Simulation summary

| Compound | Space group | Method | Calculated band gap [eV] |
|---|---|---|---|
| HgScAu | P63/mmc | HSE06 | 0.00 |